Computed values

α-cristobalite SiO2(101) with 4.9 Q3 silanols (single Si-OH) per nm², reaction O-Mg(C5H5)* + O3 → O-Mg(C5H5O3)* (oxidant's insertion; following O-H* + MgCp2 → O-Mg(C5H5)* + CpH; the grafted Mg is bonded to one O and one OH of the surface), slab model with a 1.63 nm² lateral cell by rev-vdW-DF2//r2SCAN+rVV10 (remark: not checked against measurements; a barrierless path may exist; a higher saddle may lie on the way; a spin crossing wasn't calculated; its electronic state is in doubt; one determinant describes ozone poorly; other bonds change too; the saddle covers only part of the step; the saddle may be that of another motion) => reverse barrier (largest rise from a minimum to a saddle) 0.89 eV, overall activation energy, largest rise from any state to a later one 0.00 eV
Cl-terminated Ge(111), reaction PH3(g) + Cl* → PH2* + HCl(g) (exchange with a surface group; the two bonds swap partners) at a surface Ge atom, slab model with a 1.25 nm² lateral cell by rev-vdW-DF2//r2SCAN+rVV10 (remark: not checked against measurements; a higher saddle may lie on the way; the saddle covers only a later part of the step; the saddle covers only part of the step) => ΔE‡_rev (adsorbed products) 1.25 eV